Calculated properties

tetragonal vanadium niobium oxide VNbO4 (space group I-4m2); DFT (PBEsol); enthalpy of formation -2.56 eV atom⁻¹
TiCo5 (space group F-43m); r2SCAN meta-GGA (remark: doubtful); atomic volume 11.8 Å³ per atom
tetragonal Ru-Ni-Pt-Pd compound RuNi2Pt2Pd (space group P4/mmm); PET-OMat-S (machine-learned potential); bulk elastic modulus 212 GPa
SrPb5Se6 (space group C2/m); r2SCAN meta-GGA; atomic volume 29.8 Å³ per atom
monoclinic C2H8MnN2O4Te2 (space group P21/c), under an applied pressure of 8 GPa; HSE06 hybrid DFT (remark: doubtful); hole conductivity effective mass (directional harmonic mean) 0.743 m₀
tetragonal chromium(II) oxide (space group P42/mmc); r2SCAN meta-GGA (remark: not the ground state); atomic volume 11.7 Å³ per atom
orthorhombic strontium gallium selenide Sr2Ga2Se5 (space group Ima2), fixed Sr2In2Se5 cell; GW (G0W0 from r²SCAN); theoretical bandgap energy 0.77 eV
tetragonal lanthanum iridium palladium antimonide LaIrPdSb2 (space group P4/nmm); r2SCAN meta-GGA; theoretical bandgap energy 0.00 eV
tetragonal yttrium lutetium phosphide Y4LuP5 (space group I4/m), biaxial ε_∥ = +1%, (001) plane; PET-OMat-S (machine-learned potential); strain energy per atom 2.923 meV/atom; average in-plane stress (σ_xx + σ_yy)/2 (tensile > 0) 2.028 GPa
Sb2Te3 (space group R-3m); r²SCAN+D3(BJ); atomic volume 31.5 Å³ per atom
cubic Mn-Co-Al compound Mn2CoAl (space group F-43m), biaxial ε_∥ = -0.75%, (110) plane; DFT (PBEsol) (remark: doubtful); atomic volume 11.1 Å³ per atom
rhombohedral Ni-Ru-Al compound Ni2RuAl4 (space group R3m); r2SCAN meta-GGA; lattice parameter a 2.761 Å; unit-cell parameter c 42.80 Å; crystal density 5.755 g/cm³; mean distance to the closest neighbouring atom 2.475 Å